Relaxed structures from a DFT study of SiH3SiH2 adsorbed on Ru/Si-terminated CsCl-type RuSi(110) precovered with 6.2 CO per nm²

They can include metastable forms and reference structures, such as a clean host or a free molecule. Learned potentials proposed many of the starting structures, and made any amorphous part.

A slab (C6H5O6Ru32Si34), relaxed in rev-vdW-DF2 with the first 32 atoms held:
83
Lattice="10.1525 0 0 -3.3842 9.5719 0 0 0 25" pbc="T T F"
Ru 0.846 1.196 6
Si 3.384 1.196 6
Ru 5.922 1.196 6
Si 8.46 1.196 6
Si 0 3.59 6
Ru 2.538 3.59 6
Si 5.076 3.59 6
Ru 7.614 3.59 6
Ru -0.846 5.982 6
Si 1.692 5.982 6
Ru 4.23 5.982 6
Si 6.768 5.982 6
Si -1.692 8.375 6
Ru 0.846 8.375 6
Si 3.384 8.375 6
Ru 5.922 8.375 6
Si 0 0 8.072
Ru 2.538 0 8.072
Si 5.076 0 8.072
Ru 7.614 0 8.072
Ru -0.846 2.393 8.072
Si 1.692 2.393 8.072
Ru 4.23 2.393 8.072
Si 6.768 2.393 8.072
Si -1.692 4.786 8.072
Ru 0.846 4.786 8.072
Si 3.384 4.786 8.072
Ru 5.922 4.786 8.072
Ru -2.538 7.179 8.072
Si 0 7.179 8.072
Ru 2.538 7.179 8.072
Si 5.076 7.179 8.072
Si 3.407 1.218 10.149
Si 8.447 1.183 10.146
Ru 2.568 3.579 10.145
Si 5.102 3.6 10.137
Ru 4.276 5.964 10.13
Si 6.785 6.011 10.148
Si -1.684 8.401 10.143
Ru 0.816 8.407 10.141
Ru 0.837 1.209 10.169
Ru 5.934 1.185 10.18
Si -0.005 3.584 10.159
Ru 7.626 3.587 10.176
Si 1.656 5.937 10.151
Ru -0.866 6.006 10.15
Si 3.361 8.345 10.154
Ru 5.908 8.384 10.175
Ru 2.424 7.018 12.147
Si 10.119 0.013 12.171
Si 1.698 2.439 12.185
Si 6.781 2.361 12.185
Ru 0.792 4.711 12.209
Si -1.651 4.817 12.199
Si 3.458 4.789 12.197
Si 4.984 7.132 12.199
Si -0.013 7.227 12.236
Si 1.675 9.469 12.22
Ru 2.591 0.116 12.304
Ru 9.249 2.313 12.346
Ru 4.296 2.495 12.309
Ru 6.006 4.883 12.303
Ru -2.468 7.279 12.307
Ru 4.151 9.457 12.353
H 0.844 4.781 14.013
C 2.363 0.256 14.185
C 4.453 2.322 14.199
C -0.826 2.439 14.237
C 6.171 4.752 14.193
C 7.346 7.44 14.173
C 4.132 9.377 14.246
Si 2.029 5.911 14.271
H 3.078 5.006 14.871
O 2.2 0.382 15.322
O 4.578 2.214 15.342
O 6.305 4.677 15.337
O 7.097 7.574 15.294
O -0.773 2.527 15.388
O 4.105 9.301 15.399
H -0.478 7.038 15.783
Si 0.984 7.013 16.073
H 1.494 8.41 16.183
H 1.236 6.27 17.341

A slab (C6H5O6Ru32Si34), relaxed in rev-vdW-DF2 with the first 32 atoms held:
83
Lattice="10.1525 0 0 -3.3842 9.5719 0 0 0 25" pbc="T T F"
Ru 0.846 1.196 6
Si 3.384 1.196 6
Ru 5.922 1.196 6
Si 8.46 1.196 6
Si 0 3.59 6
Ru 2.538 3.59 6
Si 5.076 3.59 6
Ru 7.614 3.59 6
Ru -0.846 5.982 6
Si 1.692 5.982 6
Ru 4.23 5.982 6
Si 6.768 5.982 6
Si -1.692 8.375 6
Ru 0.846 8.375 6
Si 3.384 8.375 6
Ru 5.922 8.375 6
Si 0 0 8.072
Ru 2.538 0 8.072
Si 5.076 0 8.072
Ru 7.614 0 8.072
Ru -0.846 2.393 8.072
Si 1.692 2.393 8.072
Ru 4.23 2.393 8.072
Si 6.768 2.393 8.072
Si -1.692 4.786 8.072
Ru 0.846 4.786 8.072
Si 3.384 4.786 8.072
Ru 5.922 4.786 8.072
Ru -2.538 7.179 8.072
Si 0 7.179 8.072
Ru 2.538 7.179 8.072
Si 5.076 7.179 8.072
Si 3.386 1.195 10.142
Si 8.47 1.205 10.13
Si 0.007 3.596 10.145
Si 5.081 3.577 10.138
Si 1.684 5.963 10.135
Si 6.773 5.979 10.138
Si -1.707 8.382 10.142
Si 3.368 8.356 10.122
Ru 0.816 1.205 10.176
Ru 5.972 1.157 10.199
Ru 2.576 3.563 10.153
Ru 7.6 3.601 10.168
Ru -0.843 5.982 10.158
Ru 4.213 5.993 10.172
Ru 0.82 8.396 10.168
Ru 5.909 8.377 10.223
Si 10.137 0.016 12.227
Si 1.722 2.406 12.181
Si 6.777 2.436 12.168
Ru 0.939 4.723 12.225
Si -1.647 4.797 12.195
Si 3.415 4.777 12.188
Si 5.11 7.134 12.171
Si -0.033 7.218 12.165
Si 1.648 9.556 12.203
Ru 2.455 0.061 12.317
Ru 4.31 2.34 12.306
Ru 9.245 2.438 12.315
Ru 5.875 4.819 12.303
Ru -2.463 7.125 12.318
Ru 2.424 7.207 12.31
Ru 4.259 9.499 12.535
H 0.654 4.712 13.937
C 7.368 0.697 14.242
C -0.485 2.44 14.171
C 4.108 2.528 14.192
C 6.169 4.643 14.175
C 7.5 7.291 14.205
C -0.729 9.533 14.205
Si 1.502 6.103 14.283
Si 3.594 7.821 14.293
H 4.696 7.04 14.932
H 0.423 6.787 15.059
O 7.206 1.271 15.24
O -0.19 2.459 15.288
O 3.969 2.669 15.33
O 6.369 4.53 15.307
H 2.427 5.506 15.303
O 7.403 7.392 15.352
H 2.817 8.391 15.44
O -0.599 9.486 15.352

A slab (C6H5O6Ru32Si34), relaxed in rev-vdW-DF2 with the first 32 atoms held:
83
Lattice="10.1525 0 0 -3.3842 9.5719 0 0 0 25" pbc="T T F"
Ru 0.846 1.196 6
Si 3.384 1.196 6
Ru 5.922 1.196 6
Si 8.46 1.196 6
Si 0 3.59 6
Ru 2.538 3.59 6
Si 5.076 3.59 6
Ru 7.614 3.59 6
Ru -0.846 5.982 6
Si 1.692 5.982 6
Ru 4.23 5.982 6
Si 6.768 5.982 6
Si -1.692 8.375 6
Ru 0.846 8.375 6
Si 3.384 8.375 6
Ru 5.922 8.375 6
Si 0 0 8.072
Ru 2.538 0 8.072
Si 5.076 0 8.072
Ru 7.614 0 8.072
Ru -0.846 2.393 8.072
Si 1.692 2.393 8.072
Ru 4.23 2.393 8.072
Si 6.768 2.393 8.072
Si -1.692 4.786 8.072
Ru 0.846 4.786 8.072
Si 3.384 4.786 8.072
Ru 5.922 4.786 8.072
Ru -2.538 7.179 8.072
Si 0 7.179 8.072
Ru 2.538 7.179 8.072
Si 5.076 7.179 8.072
Si 3.389 1.2 10.149
Si 8.462 1.194 10.148
Si 5.081 3.587 10.148
Ru 4.241 5.974 10.137
Ru 0.794 8.413 10.146
Ru 0.823 1.219 10.171
Ru 5.949 1.173 10.165
Si 0.016 3.607 10.169
Ru 2.578 3.565 10.162
Ru 7.601 3.6 10.163
Ru -0.844 5.984 10.155
Si 1.68 5.959 10.174
Si 6.768 5.987 10.153
Si -1.698 8.377 10.152
Si 3.381 8.365 10.158
Ru 5.934 8.364 10.176
Si 10.147 0.006 12.186
Si 1.712 2.408 12.206
Si 6.782 2.375 12.178
Ru 0.909 4.718 12.224
Si -1.675 4.794 12.182
Si 3.397 4.829 12.218
Si 5.003 7.148 12.214
Si 0.02 7.2 12.206
Ru 2.478 7.198 12.172
Si 1.689 9.533 12.197
Ru 2.467 0.059 12.313
Ru 4.32 2.34 12.319
Ru 9.236 2.452 12.314
Ru 5.867 4.838 12.3
Ru -2.458 7.131 12.311
Ru 4.303 9.532 12.328
H 0.271 4.874 13.872
C 7.534 0.146 14.213
C -0.672 2.382 14.193
C 4.3 2.367 14.221
C 6.169 4.657 14.17
C 7.364 7.341 14.177
C -0.797 9.52 14.208
Si 2.558 6.996 14.615
Si 1.314 5.081 15.076
H 3.914 6.808 15.233
O -0.509 2.362 15.338
O 6.381 4.543 15.299
O 7.149 7.477 15.303
O 7.463 0.303 15.355
O 4.328 2.358 15.375
H 2.03 3.814 15.39
H 1.91 8.114 15.373
O -0.74 9.452 15.358
H 0.179 5.235 16.045

A slab (C6H5O6Ru32Si34), relaxed in rev-vdW-DF2 with the first 32 atoms held:
83
Lattice="10.1525 0 0 -3.3842 9.5719 0 0 0 25" pbc="T T F"
Ru 0.846 1.196 6
Si 3.384 1.196 6
Ru 5.922 1.196 6
Si 8.46 1.196 6
Si 0 3.59 6
Ru 2.538 3.59 6
Si 5.076 3.59 6
Ru 7.614 3.59 6
Ru -0.846 5.982 6
Si 1.692 5.982 6
Ru 4.23 5.982 6
Si 6.768 5.982 6
Si -1.692 8.375 6
Ru 0.846 8.375 6
Si 3.384 8.375 6
Ru 5.922 8.375 6
Si 0 0 8.072
Ru 2.538 0 8.072
Si 5.076 0 8.072
Ru 7.614 0 8.072
Ru -0.846 2.393 8.072
Si 1.692 2.393 8.072
Ru 4.23 2.393 8.072
Si 6.768 2.393 8.072
Si -1.692 4.786 8.072
Ru 0.846 4.786 8.072
Si 3.384 4.786 8.072
Ru 5.922 4.786 8.072
Ru -2.538 7.179 8.072
Si 0 7.179 8.072
Ru 2.538 7.179 8.072
Si 5.076 7.179 8.072
Si 3.391 1.2 10.145
Si 8.472 1.197 10.138
Si 5.092 3.588 10.127
Ru -0.891 5.989 10.138
Si 6.761 5.99 10.144
Si -1.702 8.378 10.136
Si 3.377 8.364 10.145
Ru 0.891 1.17 10.205
Ru 5.925 1.211 10.157
Si 0.014 3.592 10.156
Ru 2.545 3.59 10.157
Ru 7.64 3.573 10.177
Si 1.685 5.979 10.192
Ru 4.238 5.978 10.187
Ru 0.84 8.378 10.196
Ru 5.892 8.386 10.177
Si 5.141 0.057 12.118
Si -0.117 7.095 12.114
Si 6.806 2.384 12.193
Si 1.707 2.457 12.189
Si -1.677 4.778 12.207
Ru 0.767 4.808 12.224
Si 3.45 4.78 12.159
Si 5.005 7.161 12.222
Si 6.737 9.567 12.178
Ru -0.779 2.329 12.335
Ru 4.196 2.427 12.293
Ru 6.001 4.762 12.307
Ru 7.554 7.26 12.309
Ru 4.174 9.569 12.328
Ru 2.451 7.098 12.362
Ru -0.691 9.503 12.464
H 0.857 4.774 14.032
Si 0.955 8.254 14.095
C 2.077 0.402 14.19
C 4.377 2.294 14.185
C -0.866 2.542 14.22
C 5.995 4.773 14.209
C 7.537 7.273 14.213
C 4.337 9.404 14.213
Si 2.21 5.666 14.304
H 3.212 4.638 14.732
H 0.026 7.398 14.899
H 1.626 9.148 15.086
O 1.742 0.674 15.265
O 4.472 2.207 15.333
O -0.909 2.692 15.365
O 6.027 4.765 15.363
O 7.502 7.33 15.366
O 4.444 9.283 15.357
H 1.779 6.252 15.616

A slab (C6H5O6Ru32Si34), relaxed in rev-vdW-DF2 with the first 32 atoms held:
83
Lattice="10.1525 0 0 -3.3842 9.5719 0 0 0 25" pbc="T T F"
Ru 0.846 1.196 6
Si 3.384 1.196 6
Ru 5.922 1.196 6
Si 8.46 1.196 6
Si 0 3.59 6
Ru 2.538 3.59 6
Si 5.076 3.59 6
Ru 7.614 3.59 6
Ru -0.846 5.982 6
Si 1.692 5.982 6
Ru 4.23 5.982 6
Si 6.768 5.982 6
Si -1.692 8.375 6
Ru 0.846 8.375 6
Si 3.384 8.375 6
Ru 5.922 8.375 6
Si 0 0 8.072
Ru 2.538 0 8.072
Si 5.076 0 8.072
Ru 7.614 0 8.072
Ru -0.846 2.393 8.072
Si 1.692 2.393 8.072
Ru 4.23 2.393 8.072
Si 6.768 2.393 8.072
Si -1.692 4.786 8.072
Ru 0.846 4.786 8.072
Si 3.384 4.786 8.072
Ru 5.922 4.786 8.072
Ru -2.538 7.179 8.072
Si 0 7.179 8.072
Ru 2.538 7.179 8.072
Si 5.076 7.179 8.072
Si 3.389 1.217 10.141
Ru 2.537 3.599 10.138
Si 5.066 3.618 10.124
Si 1.659 5.952 10.146
Ru 4.232 5.993 10.147
Si 6.784 5.998 10.134
Si -1.669 8.397 10.14
Ru 0.854 8.375 10.145
Si 3.372 8.354 10.116
Ru 5.976 8.359 10.12
Ru 0.847 1.201 10.18
Ru 5.891 1.241 10.181
Si 8.454 1.176 10.205
Ru 7.633 3.542 10.232
Si -0.01 3.564 10.166
Ru -0.87 5.98 10.151
Ru 4.142 9.361 12.146
Si 5.083 0.016 12.193
Si 1.697 2.411 12.172
Si 6.588 2.475 12.204
Ru 0.74 4.713 12.225
Si -1.685 4.781 12.203
Si 3.39 4.833 12.178
Si 0 7.206 12.18
Si 5.107 7.193 12.176
Si 6.721 9.485 12.206
Ru 2.646 0.056 12.29
Ru 4.168 2.546 12.316
Ru 5.948 4.908 12.283
Ru 2.426 7.048 12.305
Ru -2.461 7.256 12.309
Ru -0.751 2.173 12.619
C 7.65 2.17 13.745
H 0.806 4.642 13.968
C 2.663 0.014 14.196
C 4.215 2.497 14.225
C 5.929 4.892 14.194
C -2.477 7.244 14.21
Si 3.382 8.341 14.211
C -0.039 2.036 14.347
Si 1.714 6.008 14.342
O 7.37 2.102 14.911
H 4.366 7.666 15.123
H 2.44 9.067 15.125
H 2.675 5.269 15.218
H 0.698 6.647 15.234
O 5.904 4.916 15.345
O -0.656 9.534 15.346
O 0.352 1.969 15.429
O 4.187 2.507 15.376
O -2.488 7.258 15.364

A slab (C6O6Ru32Si32), relaxed in rev-vdW-DF2 with the first 32 atoms held:
76
Lattice="10.1525 0 0 -3.3842 9.5719 0 0 0 25" pbc="T T F"
Ru 0.846 1.196 6
Si 3.384 1.196 6
Ru 5.922 1.196 6
Si 8.46 1.196 6
Si 0 3.59 6
Ru 2.538 3.59 6
Si 5.076 3.59 6
Ru 7.614 3.59 6
Ru -0.846 5.982 6
Si 1.692 5.982 6
Ru 4.23 5.982 6
Si 6.768 5.982 6
Si -1.692 8.375 6
Ru 0.846 8.375 6
Si 3.384 8.375 6
Ru 5.922 8.375 6
Si 0 0 8.072
Ru 2.538 0 8.072
Si 5.076 0 8.072
Ru 7.614 0 8.072
Ru -0.846 2.393 8.072
Si 1.692 2.393 8.072
Ru 4.23 2.393 8.072
Si 6.768 2.393 8.072
Si -1.692 4.786 8.072
Ru 0.846 4.786 8.072
Si 3.384 4.786 8.072
Ru 5.922 4.786 8.072
Ru -2.538 7.179 8.072
Si 0 7.179 8.072
Ru 2.538 7.179 8.072
Si 5.076 7.179 8.072
Ru 2.586 3.556 10.118
Ru 4.305 5.932 10.135
Ru -0.92 6.033 10.135
Si 1.692 5.982 10.133
Ru 0.798 8.409 10.118
Ru 0.841 1.2 10.175
Si 3.384 1.197 10.159
Ru 5.927 1.194 10.175
Si 8.46 1.197 10.162
Si 0.025 3.62 10.159
Si 5.082 3.584 10.167
Ru 7.645 3.572 10.167
Si 6.769 5.983 10.157
Si 3.359 8.345 10.159
Si -1.698 8.382 10.167
Ru 5.892 8.393 10.167
Ru 0.837 4.842 12.074
Ru 2.547 7.122 12.074
Si 10.115 -0.001 12.197
Si 6.806 2.394 12.197
Si 1.706 2.479 12.197
Si -1.648 4.798 12.199
Si 5.033 7.167 12.199
Si 1.678 9.486 12.197
Ru 7.551 0.015 12.348
Ru -0.783 2.377 12.348
Ru 4.191 2.42 12.303
Ru 5.988 4.739 12.316
Si 3.333 4.786 12.315
Si 0.051 7.179 12.314
Ru 7.55 7.228 12.316
Ru -0.806 9.547 12.303
C 2.297 0.199 14.177
C 4.472 2.196 14.177
C -0.795 2.546 14.236
C 5.835 4.83 14.212
C -2.449 7.137 14.212
C 4.178 9.418 14.236
O 2.109 0.355 15.305
O 4.661 2.042 15.305
O -0.796 2.653 15.385
O 5.727 4.889 15.359
O -2.34 7.078 15.358
O 4.179 9.311 15.385
